First-principles data

We ran r2SCAN on a neutral interstitial fluorine atom (F_{i}) in ordered Mg0.5Hg0.25Zn0.25S in P3m1, #156 (calculated in a cell of 32 atoms) (remark: doubtful: the moment doesn't fit the electron count, so bands are partly filled on this k-mesh) and found that its M_tot per cell is 0.556 μB and its highest spin magnetic moment among all atomic sites is 0.089 μB. When the (001) CuZn2P2O8 surface in P-1, #2 (film 6.1 angstroms in thickness) is calculated with HSE06, the IP is 8.78 eV. When Sr2CaP4 in Fdd2 is calculated with r2SCAN, the effective mass of electrons is 0.45 m_0. When manganese-site copper (Cu_{Mn}) (15-fold site) in Mn5Si3 in P6_3/mcm, #193 (substitution level 1/20) is calculated with HSE06 (remark: doubtful: the cells may be in different spin or electronic states, so their differences needn't come from the stated change), the M_tot per cell is 62.49 μB. When Si substituting for P (site 4 of 6) in GaAl2P3 in Pm (1 in 12) is calculated with AK13, the computed largest eigenvalue gap in the neighborhood of the Fermi level is 2.309 eV and the computed ε(lowest unoccupied) − ε(highest occupied) is 0.000 eV. We ran HSE06 on La2Se3 (dilanthanum triselenide) in P2_1/m, #11 and found that its V/N is 30.4 Å³/atom. When NaFe2BiO6 in R3, #146 is calculated with r2SCAN, the highest spin magnetic moment among all atomic sites is 3.686 μB. When titanium-site tin (Sn_{Ti}) (next to 6 N) in TiMoCN in P-3m1, #164 (substitution level 1/8) is calculated with mBEEF, the DOS within ~0.4 eV of E_F is 0.414 states/eV per atom. We ran N12 on V2MoMn in F-43m, #216 and found that its DOS within ~0.2 eV of E_F is 0.619 states/eV per atom and its average Fermi velocity is 4.462 10⁵ m/s. We ran mTASK on a freestanding sheet of NbWS2Se2 in C2/m, #12 (number of layers: 1) (remark: doubtful) and found that its workfunction is 5.56 eV. When the (110) surface of GeSiC in I41md (4.7 Å film) is calculated with mBEEF (remark: doubtful: it includes the strain energy of another functional's geometry), the γ_surf is 1.03 J m⁻². We ran vdW-DF on LaZrCu in Cmcm, #63 (remark: doubtful: it includes the strain energy of another functional's geometry) and found that its ΔH_f is -0.05 eV atom⁻¹.